Calculated properties

Compound  System  Functional  Remark  Conduction band minimum below the vacuum level [eV]
SnCdO2  sheet  PBE  doubtful  2.0
Bi3SbS6  two-dimensional crystal  rSCAN  doubtful  5.3